First-principles data

Bi impurity at the Σ5 (310)[001] symmetric tilt grain boundary in face-centered cubic Au, replacing Au at the most open boundary site, coverage of one solute atom per 0.54 nm² | r2SCAN (remark: this method missed its lab check) | ΔE_seg (bulk Au substitutional reference, negative = exothermic segregation): -0.90 eV